Simulation summary

Crystal & Symmetry & Functional & Compression modulus [GPa] \\
\hline
CaMn$_2$F$_6$ & P4$_2$/mnm, no. 136 & r2SCAN+U & 86 \\
YPt$_2$Au & P4/mmm, no. 123 & r²SCAN & 165 \\